We ran r2SCAN with semicore states on an O atom (bonded to 3 Ga at 1.86 to 1.90 Å) in non-crystalline Ga-Zn oxide of metal composition Ga:Zn = 2:1 (quenched structure 4, no defects) (remark: such values missed their lab check; a learned potential made the glass) and found that its ¹⁷O QCC (C_Q) is 5.95 MHz.
When an O atom (neighbours Ga at 1.86 Å (which has 4 O), In at 2.12 Å (5 O), In at 2.14 Å (5 O); 2.19 Å from the defect) at an O vacancy (charge +2; the missing O was bonded to 1 In and 2 Ga; nearest metals Ga at 1.8 Å, Ga at 2.3 Å, In at 2.5 Å, In at 3.1 Å and In at 3.4 Å) in non-crystalline In-Ga oxide of metal composition In:Ga = 1:1 is calculated with r2SCAN (remark: such values missed their lab check; a learned potential made the glass), the ¹⁷O QCC (C_Q) is 5.25 MHz and the quadrupole asymmetry parameter η is 0.58.
When an O atom (bonded to 4 In at 2.12 to 2.36 Å) in non-crystalline In-Ga oxide of metal composition In:Ga = 2:1 (quenched structure 7, no defects) is calculated with r2SCAN with semicore states (remark: such values missed their lab check; a learned potential made the glass), the ¹⁷O QCC (C_Q) is 2.48 MHz.
When an O atom (bonded to 3 Ga; 2.98 Å from the defect) at an O vacancy (charge 0; the missing O was bonded to 1 In and 2 Ga; nearest metals Ga at 1.5 Å, Ga at 1.7 Å, In at 2.2 Å, Ga at 3.5 Å and Ga at 3.6 Å) in non-crystalline In-Ga oxide of metal composition In:Ga = 1:5 is calculated with LAK on r2SCAN geometries (remark: such values missed their lab check; a learned potential made the glass; the sign means little, as η is near 1), the ¹⁷O QCC (C_Q) is -4.25 MHz.
We ran HSE06 on r2SCAN geometries on an O atom (bonded to 4 In; 3.04 Å from the defect) at interstitial H (charge -1; as H on metal; nearest metals In at 2.0 Å, In at 2.0 Å, Zn at 2.6 Å, Zn at 3.0 Å and Ga at 3.2 Å) in In-Ga-Zn oxide (amorphous, 5:1:3 metal atomic ratio) (remark: such values missed their lab check; a learned potential made the glass; usually not the lowest form at this charge) and found that its ¹⁷O QCC (C_Q) is -2.52 MHz.
We ran LAK on r2SCAN geometries on an O atom (bonded to 2 In, 1 Ga and 1 Zn at 1.90 to 2.15 Å) in amorphous InGaZnO4 (cooled at 3 K/ps) (defect-free, quenched sample 6) (remark: such values missed their lab check; a learned potential made the glass) and found that its ¹⁷O QCC (C_Q) is -1.94 MHz.
When an O atom (bonded to 1 In, 1 Ga and 2 Zn at 1.87 to 2.30 Å) in In-Ga-Zn oxide (amorphous, 1:1:2 metal atomic ratio) (quenched structure 7, no defects) is calculated with r2SCAN with semicore states (remark: such values missed their lab check; a learned potential made the glass), the ¹⁷O QCC (C_Q) is -3.19 MHz.
We ran r2SCAN with semicore states on an O atom (bonded to 3 Ga at 1.81 to 1.95 Å) in am-Ga2O3 (quenched structure 5, no defects) (remark: such values missed their lab check; a learned potential made the glass) and found that its ¹⁷O QCC (C_Q) is 4.00 MHz.
We ran r2SCAN with semicore states on an O atom (bonded to 1 In, 1 Ga and 1 Zn at 1.89 to 2.07 Å) in In-Ga-Zn oxide (amorphous, 1:4:1 metal atomic ratio) (quenched structure 3, no defects) (remark: such values missed their lab check; a learned potential made the glass) and found that its ¹⁷O QCC (C_Q) is 4.93 MHz.
We ran r2SCAN on an O atom (bonded to 2 In and 1 Ga; to 3 In and 1 Ga without the defect; 2.51 Å from the defect) at interstitial H (charge -1; as a hydroxyl; nearest metals Ga at 2.4 Å, Ga at 2.5 Å, In at 2.6 Å, Ga at 2.7 Å and In at 2.9 Å) in In-Ga-Zn oxide (amorphous, 2:3:1 metal atomic ratio) (remark: such values missed their lab check; a learned potential made the glass; it may ionize in a larger cell; metals trap two of the electrons, and in HSE06 such forms are almost never as stable as charge +1) and found that its ¹⁷O QCC (C_Q) is 5.24 MHz and its quadrupole asymmetry parameter η is 0.33.
When an O atom (bonded to 3 In at 2.10 to 2.23 Å) in amorphous In-Ga-Zn oxide (In:Ga:Zn = 3:2:1) (defect-free, quenched sample 6) is calculated with r2SCAN with semicore states (remark: such values missed their lab check; a learned potential made the glass), the ¹⁷O QCC (C_Q) is 5.62 MHz.
When an O atom (bonded to 3 In and 1 Zn; 2.90 Å from the defect) at an O vacancy holding one H (charge +1; as H on metal; the missing O was bonded to 4 In; nearest metals In at 2.0 Å, In at 2.3 Å, In at 2.5 Å, In at 2.9 Å and Zn at 3.4 Å) in non-crystalline In-Zn oxide of metal composition In:Zn = 5:1 is calculated with LAK on r2SCAN geometries (remark: such values missed their lab check; a learned potential made the glass), the ¹⁷O QCC (C_Q) is -1.91 MHz.
We ran HSE06 on r2SCAN geometries on an O atom (bonded to 3 In; 2.71 Å from the defect) at interstitial H (charge -1; as H on metal; nearest metals In at 1.9 Å, In at 2.0 Å, Zn at 2.9 Å, In at 3.1 Å and In at 3.1 Å) in non-crystalline In-Zn oxide of metal composition In:Zn = 2:1 (remark: such values missed their lab check; a learned potential made the glass; usually not the lowest form at this charge) and found that its ¹⁷O QCC (C_Q) is 3.88 MHz.
We ran HSE06 on r2SCAN geometries on an O atom (bonded to 2 Ga and 1 Zn; 3.75 Å from the defect) at interstitial H (charge -1; as H on metal; nearest metals Zn at 1.6 Å, Zn at 1.8 Å, Ga at 2.8 Å, Zn at 2.9 Å and Zn at 2.9 Å) in non-crystalline Ga-Zn oxide of metal composition Ga:Zn = 1:1 (remark: such values missed their lab check; a learned potential made the glass; usually not the lowest form at this charge) and found that its ¹⁷O QCC (C_Q) is 5.61 MHz.
When an O atom (bonded to 2 In and 1 Ga; to 3 In and 1 Ga without the defect; 3.39 Å from the defect) at an O vacancy with one H 4.0 Å away (charge -1; as H on metal; the missing O was bonded to 4 In; the metals nearest to the vacant site are In at 1.7 Å, In at 1.9 Å, In at 2.0 Å, Zn at 3.7 Å and Ga at 3.8 Å) in amorphous In-Ga-Zn oxide (In:Ga:Zn = 4:1:1) is calculated with HSE06 on r2SCAN geometries (remark: such values missed their lab check; a learned potential made the glass; metals trap two of the electrons, and in HSE06 such forms are almost never as stable as charge +1; the sign means little, as η is near 1), the ¹⁷O QCC (C_Q) is -3.89 MHz.
When an O atom (bonded to 2 In and 2 Ga; 3.46 Å from the defect) at interstitial H (charge +1; as a hydroxyl; nearest metals Ga at 2.3 Å, Ga at 2.4 Å, In at 2.5 Å, Ga at 3.0 Å and In at 3.0 Å) in amorphous In-Ga oxide (In:Ga = 1:2) is calculated with LAK on r2SCAN geometries (remark: such values missed their lab check; a learned potential made the glass), the ¹⁷O QCC (C_Q) is 1.50 MHz.
When an O atom (bonded to 3 Ga; 3.71 Å from the defect) at an O vacancy holding one H (charge +1; as H on metal; the missing O was bonded to 3 Ga; nearest metals Ga at 1.8 Å, Ga at 2.1 Å, Ga at 2.9 Å, Ga at 3.1 Å and Ga at 3.7 Å) in amorphous Ga-Zn oxide (Ga:Zn = 5:1) is calculated with HSE06 on r2SCAN geometries (remark: such values missed their lab check; a learned potential made the glass; includes a lasting rearrangement of the glass), the ¹⁷O QCC (C_Q) is 6.61 MHz.
When an O atom (bonded to 4 In; 2.75 Å from the defect) at an O vacancy (charge +2; the missing O was bonded to 4 In; nearest metals In at 2.2 Å, In at 2.4 Å, In at 2.7 Å, In at 2.8 Å and In at 3.5 Å) in In-Ga-Zn oxide (amorphous, 10:1:1 metal atomic ratio) is calculated with r2SCAN (remark: such values missed their lab check; a learned potential made the glass), the ¹⁷O QCC (C_Q) is -1.09 MHz and the quadrupole asymmetry parameter η is 0.55.
We ran HSE06 on r2SCAN geometries on an O atom (bonded to 2 Ga and 2 Zn; 3.57 Å from the defect) at an O vacancy (charge +2; the missing O was bonded to 2 Ga and 1 Zn; nearest metals Ga at 1.8 Å, Zn at 1.9 Å, Ga at 2.7 Å, Ga at 2.7 Å and Ga at 3.4 Å) in In-Ga-Zn oxide (amorphous, 2:1:1 metal atomic ratio) (remark: such values missed their lab check; a learned potential made the glass; the sign means little, as η is near 1) and found that its ¹⁷O QCC (C_Q) is 2.45 MHz.
We ran HSE06 on r2SCAN geometries on an O atom (bonded to 4 Zn; 3.66 Å from the defect) at an O vacancy holding one H (charge +1; as H on metal; the missing O was bonded to 4 Zn; nearest metals Zn at 1.8 Å, Zn at 1.8 Å, Zn at 2.0 Å, Zn at 2.4 Å and Zn at 3.1 Å) in non-crystalline In-Zn oxide of metal composition In:Zn = 1:2 (remark: such values missed their lab check; a learned potential made the glass) and found that its ¹⁷O QCC (C_Q) is 2.68 MHz.
We ran HSE06 on r2SCAN geometries on an O atom (bonded to 2 Ga and 1 Zn; 3.31 Å from the defect) at interstitial H (charge +1; as a hydroxyl; nearest metals Ga at 2.5 Å, Zn at 2.6 Å, Zn at 2.7 Å, Ga at 2.8 Å and Zn at 3.0 Å) in non-crystalline Ga-Zn oxide of metal composition Ga:Zn = 1:2 (remark: such values missed their lab check; a learned potential made the glass; includes a lasting rearrangement of the glass; the sign means little, as η is near 1) and found that its ¹⁷O QCC (C_Q) is -5.37 MHz.
When an O atom (bonded to 2 In and 2 Zn; to 1 In and 2 Zn without the defect; 2.81 Å from the defect) at interstitial H (charge -1; as H on metal; nearest metals Zn at 1.5 Å, Zn at 1.8 Å, Zn at 1.9 Å, Zn at 2.9 Å and Zn at 3.4 Å) in In-Ga-Zn oxide (amorphous, 2:1:3 metal atomic ratio) is calculated with r2SCAN (remark: such values missed their lab check; a learned potential made the glass; usually not the lowest form at this charge; includes a lasting rearrangement of the glass), the ¹⁷O QCC (C_Q) is 1.55 MHz and the quadrupole asymmetry parameter η is 0.46.
When an O atom (bonded to 4 In at 2.13 to 2.40 Å) in non-crystalline In-Zn oxide of metal composition In:Zn = 1:1 (quenched structure 6, no defects) is calculated with LAK on r2SCAN geometries (remark: such values missed their lab check; a learned potential made the glass), the ¹⁷O QCC (C_Q) is 2.08 MHz.
When an O atom (bonded to 3 Ga at 1.86 to 1.94 Å) in In-Ga-Zn oxide (amorphous, 1:3:2 metal atomic ratio) (quenched structure 6, no defects) is calculated with r2SCAN with semicore states (remark: such values missed their lab check; a learned potential made the glass), the ¹⁷O QCC (C_Q) is 4.60 MHz.
We ran LAK on r2SCAN geometries on an O atom (bonded to 1 In and 2 Zn at 1.93 to 2.02 Å) in non-crystalline In-Zn oxide of metal composition In:Zn = 1:5 (quenched structure 3, no defects) (remark: such values missed their lab check; a learned potential made the glass) and found that its ¹⁷O QCC (C_Q) is 3.89 MHz.
We ran r2SCAN on an O atom (bonded to 1 Ga and 2 Zn; 3.75 Å from the defect) at interstitial H (charge +1; as a hydroxyl; nearest metals Zn at 2.4 Å, Zn at 2.5 Å, Zn at 2.5 Å, Zn at 2.6 Å and Zn at 2.6 Å) in amorphous Ga-Zn oxide (Ga:Zn = 1:5) (remark: such values missed their lab check; a learned potential made the glass) and found that its ¹⁷O QCC (C_Q) is 4.39 MHz and its quadrupole asymmetry parameter η is 0.45.
We ran HSE06 on r2SCAN geometries on an O atom (bonded to 3 In and 1 Ga; 3.97 Å from the defect) at interstitial H (charge +1; as a hydroxyl; nearest metals Ga at 2.5 Å, In at 2.5 Å, In at 2.6 Å, In at 2.6 Å and In at 3.1 Å) in non-crystalline In-Ga oxide of metal composition In:Ga = 3:1 (remark: such values missed their lab check; a learned potential made the glass) and found that its ¹⁷O QCC (C_Q) is 1.93 MHz.
We ran LAK on r2SCAN geometries on an O atom (bonded to 3 In; 2.75 Å from the defect) (the lower in coupling of 2 such) at interstitial H (charge -1; as H on metal; nearest metals In at 2.1 Å, In at 2.2 Å, In at 2.4 Å, In at 2.5 Å and In at 3.2 Å) in am-In2O3 (remark: such values missed their lab check; a learned potential made the glass; usually not the lowest form at this charge; includes a lasting rearrangement of the glass) and found that its ¹⁷O QCC (C_Q) is 4.79 MHz.
We ran HSE06 on r2SCAN geometries on an O atom (of a hydroxyl; neighbours Zn at 1.98 Å (which has 4 O), Zn at 2.00 Å (4 O), In at 2.20 Å (5 O); H at 1.007 Å; 1.01 Å from the defect) at interstitial H (charge +1; as a hydroxyl; nearest metals Zn at 2.4 Å, Zn at 2.4 Å, In at 2.6 Å, Ga at 2.7 Å and In at 2.9 Å) in In-Ga-Zn oxide (amorphous, 5:1:6 metal atomic ratio) (remark: such values missed their lab check; a learned potential made the glass) and found that its ¹⁷O QCC (C_Q) is -3.39 MHz and its quadrupole asymmetry parameter η is 0.73.